First-principles data

Q: What does transition-state theory on ωB97M(2)//PBE0-D3(BJ) give for the gas-phase reaction Sc(dmap)3 + H2O → Sc(OH)(dmap)2 + Hdmap (dmap: 1-dimethylamino-2-propoxo) (remark: not checked against measurements; the saddle lies below the separated products; the reactants first form a complex; the barrier from the reactants' complex may be much higher)?
A: The decadic logarithm of the rate per molecule (s⁻¹) at T = 200 °C with 100 Pa of the co-reactant is 3.3, the decadic logarithm of the rate per molecule (s⁻¹) at T = 300 °C with 100 Pa of the co-reactant is 3.0 and the decadic logarithm of the rate per molecule (s⁻¹) at T = 400 °C with 100 Pa of the co-reactant is 2.8.

Q: What does optB88-vdW//rev-vdW-DF2 give for CH2C(OH)CHCO* on Pt(111) (remark: the same calculation in rev-vdW-DF2 missed its lab check on binding energies)?
A: The ΔG_ads (harmonic approximation, 200 °C, 10 Pa) is -1.30 eV, the ΔG_ads (harmonic approximation, 300 °C, 10 Pa) is -0.99 eV and the ΔG_ads (harmonic approximation, 400 °C, 10 Pa) is -0.68 eV.

Task: estimate the rev-vdW-DF2//r2SCAN+rVV10 result for COS on mono-H-terminated Si(100)-(2×1), both dimer atoms carrying one H each (molecular adsorption, coverage 0.85 nm⁻²) (remark: not checked against measurements; at best metastable, as a reacted form is lower in r2SCAN+rVV10).
Answer: E_ads (negative for stable adsorption) -0.18 eV

Q: What does r2SCAN+rVV10//rev-vdW-DF2 give for SiF2_ads → SiF_ads + F_ads on silicon-terminated CoSi2(111) (remark: not checked against measurements)?
A: The reaction energy for separately adsorbed reactants and products is 0.12 eV.

Q: What does RPBE//rev-vdW-DF2 give for the reaction CH2NH2* → CH2* + NH2* on Si-terminated tetragonal WSi2(112) (remark: not checked against measurements; the surface itself rearranges)?
A: The reaction energy for separately adsorbed reactants and products is -0.81 eV.

Task: estimate the PBE0-D3(BJ)//ωB97X-D3(BJ) result for the gas-phase dissociative ionization e⁻ + La(vinyl)Cl2 → La(vinyl)Cl + Cl⁺ + 2 e⁻ (remark: not checked against measurements).
Answer: thermodynamic energy threshold E_thr at 0 K 18.27 eV

Q: What does harmonic free energies on rev-vdW-DF2 give for NH3(ads) on TiN(100), mixed N–Ti termination (periodic surface cell of 1.07 square nanometres) (remark: not checked against measurements; rough, and ignores reactions)?
A: The equilibrium coverage at 200 °C and 10 Pa NH3 is 0.0 per nm², the equilibrium coverage at 300 °C and 10 Pa NH3 is 0.0 per nm² and the equilibrium coverage at 400 °C and 10 Pa NH3 is 0.0 per nm².

Task: estimate the LAK on r2SCAN geometries result for a Zn atom (bonded to 5 O; 3.47 Å from the defect) at an O vacancy (charge 0; the missing O was bonded to 3 Ga; nearest metals Ga at 1.5 Å, Ga at 1.7 Å, Ga at 2.3 Å, Ga at 3.1 Å and Zn at 3.1 Å) in amorphous oxide with a metal composition of In:Ga:Zn = 1:4:1 (remark: such values missed their lab check; a learned potential made the glass).
Answer: ⁶⁷Zn NQCC (C_Q) -15.7 MHz

Q: What does DFT-r2SCAN give for a pair made of hydrogen in an interstitial position and hydrogen in an interstitial position in HfSiO4 (I41/amd) (q = 0) (remark: such values missed their lab check)?
A: The initial-state O 1s core-level binding energy shift relative to the pristine crystal for an atom 3.1 Å from the defect center is 0.01 eV.

Task: estimate the r2SCAN + a Boltzmann size-effect model result for ordered PtCd0.5Zn0.5 (P4/mmm) (J ∥ [1-10] on (110), single crystal, Fuchs-Sondheimer-type diffuse surfaces with p = 0) (remark: not checked against measurements; its bulk resistivity comes from a calculation that missed its lab check).
Answer: ρ_film (5 nm, 295 K) 10.9 uOhm cm, ρ_film (10 nm, 295 K) 7.72 uOhm cm and ρ_film (20 nm, 295 K) 5.88 uOhm cm

Q: What does LAK + Landauer transport give for the Σ13 (510)[001] symmetric tilt grain boundary in fluorite NiSi2 (remark: the same calculation in r2SCAN missed its lab check on pure metals' clean boundaries; a lower structure may exist)?
A: The RA product is 4.15 fΩ m², the ⟨R⟩, average electron reflection probability is 67.5 % and the Landauer conductance per unit area is 0.1627 ×10¹⁵ S/m².

Task: estimate the scalar-relativistic ωB97M-V result for an isolated pair of neutral Na and Te atoms (lowest electronic state found, spin-unrestricted) (remark: unlike r2SCAN's).
Answer: N_α − N_β at R = 0.3 Å 1

Q: What does ωB97M-V//ωB97X-D3(BJ) give for the gas-phase dissociative electron attachment e⁻ + V(iPr)Cl3 → V(iPr)Cl2⁻ (rearranged) + Cl (remark: not checked against measurements)?
A: The thermodynamic energy threshold E_thr at 0 K is 1.20 eV.

Task: estimate the HSE06 on r2SCAN geometries result for a Ga atom (neighbours O at 1.81, 1.82 and 1.83 Å; nearest metal In at 3.14 Å; 1.89 Å from the defect) at an O vacancy (charge +1; the missing O was bonded to 2 In and 1 Ga; nearest metals Ga at 1.9 Å, In at 2.0 Å, In at 2.5 Å, Ga at 3.3 Å and In at 3.7 Å) in InGaZnO4 in a low-density amorphous state at 4.75 g/cm³ (remark: not checked against measurements; a learned potential made the glass; this method's Ga and In couplings were 30 to 70% too small in two measured radicals; the isotropic part lacks core polarization; this form is never the stable one in HSE06).
Answer: ⁶⁹Ga Fermi-contact hyperfine constant 476 MHz, ⁶⁹Ga principal hyperfine coupling (smallest in magnitude) 436 MHz, ⁶⁹Ga hyperfine coupling A_yy (intermediate-magnitude principal value) 437 MHz and principal ⁶⁹Ga HFCC (largest in magnitude) 557 MHz

Task: estimate the DFT-r2SCAN result for S at the Σ7(321)[-111] symmetric tilt GB in fcc Ir (with 1.21 solute atoms per square nanometre) (remark: this method missed its lab check).
Answer: E_seg at the most stable site (reference: most stable site in bulk Ir, negative = bound) -2.04 eV

Task: estimate the scalar-relativistic LDA result for an isolated neutral Tc–Sn atom pair (zero of energy at infinitely separated atoms, lowest electronic state obtained) (remark: not checked against measurements).
Answer: E_int at R = 2.4 Å -4.077 eV